First-principles data

Q: What does r2SCAN give for CuO4Se [C2/c]?
A: The electron density of states mass is 5.6 m_e, the effective density of conduction states at 300 K is 3.4e+20 per cm³, the distance to the next conduction band of its spin is 0.00 eV, the distance to the conduction bottom of the other spin is 1.46 eV, the hole mass is 2.7 m_e and the hole density of states mass is 1.7 m_e.

Task: estimate the r2SCAN result for O5PSb [Fddd].
Answer: electron density of states mass 0.48 m_e, effective density of conduction states at 300 K 8.3e+18 per cm³, distance to the next conduction band 1.59 eV, hole mass 5.3 m_e, hole density of states mass 5.3 m_e and effective density of valence states at 300 K 3.1e+20 per cm³

Task: estimate the r²SCAN+U result for BO3V [P21/m].
Answer: electron density of states mass 6.4 m_e, effective density of conduction states at 300 K 4.1e+20 per cm³, distance to the next conduction band of its spin 0.00 eV, distance to the conduction bottom of the other spin 1.23 eV, hole mass 7.0 m_e and hole density of states mass 12 m_e

Task: estimate the r2SCAN result for F6SnSrZn [P312].
Answer: electron density of states mass 0.70 m_e, effective density of conduction states at 300 K 1.5e+19 per cm³, distance to the next conduction band 1.70 eV, hole mass 1.4 m_e, hole density of states mass 2.0 m_e and effective density of valence states at 300 K 7.3e+19 per cm³